crystal, symmetry, case, theory, lowest optical phonon frequency at Γ (imaginary shown as negative) [1/cm]
SrAg6F8, R-3, -, PET-MAD-S 1.6 (machine-learned potential), 46.01
AlCoBa₂, R3m, lattice fixed to that of Ba₂CoGa, PET-OMat-S (machine-learned potential), 41.94